Q: What does r²SCAN+rVV10 give for the reaction Si-H* + MoOCl4 → Si-(MoOCl4·H)* on 4H-SiC(0001), with one H on each top Si atom (0.98 nm² cell) (remark: on the hexagonally stacked one of this polytype's two terraces)?
A: The H–Mo separation at the saddle point for the bond that forms is 1.90 angstrom, the O–Si separation at the saddle point for the bond that forms is 2.13 angstrom, the d_TS(Si–H) of the bond cleaved in the reaction is 1.76 angstrom, the lower bound on the saddle-point imaginary frequency is 232 1/cm and the ZPE correction to the transition-state energy, relative to the separated reactants is -0.03 eV.